{"compound": "cubic spinel Ge3N4", "system": "rhodium atom occupying a germanium lattice site (4-fold site), 1-in-12 replacement", "method": "HSE06", "remark": "doubtful", "net spin moment of the cell [μB]": 1}
{"compound": "VGe2", "space_group": "P6_222, No. 180", "method": "r2SCAN+D3(BJ)-ATM", "volume [Å³ per atom]": 14.2}
{"compound": "La3Pt4", "space_group": "R-3", "system": "Pd substituting for Pt (site 2 of 3), 1 in 16", "method": "SOGGA", "remark": "doubtful: it includes the strain energy of another functional's geometry", "substitution energy [eV]": 0.38}
{"compound": "Mg7In", "space_group": "Fm-3m, No. 225", "system": "neutral magnesium vacancy defect (next to 12 Mg), 64-site supercell, μ_Mg at the Mg-rich limit", "method": "PBEsol", "remark": "doubtful", "formation energy [eV]": 1.08}
{"compound": "Sc4S3", "space_group": "Cmmm, No. 65", "system": "neutral sulfur vacancy defect (site 1 of 2), 28 atoms per supercell", "method": "PBEsol", "density of states within about 0.4 eV of the Fermi level [states/eV per atom]": 0.604}
{"compound": "Mn2FeSi", "space_group": "I4/mmm", "system": "neutral Fe vacancy, 32-atom cell, from the pure elements", "method": "PBEsol", "remark": "doubtful", "formation energy [eV]": 1.21}
{"compound": "Rb2Se5(010) surface", "space_group": "C2/m, No. 12", "system": "film 12.7 angstroms in thickness", "method": "r²SCAN", "electron affinity [eV]": 3.41}
{"compound": "La4Cu3S4O4", "space_group": "Fmm2, No. 42", "system": "neutral lanthanum interstitial, 30-atom cell, chemical potentials of the pure elements", "method": "HSE06", "remark": "doubtful: it includes the strain energy of another functional's geometry", "formation energy [eV]": -1.99}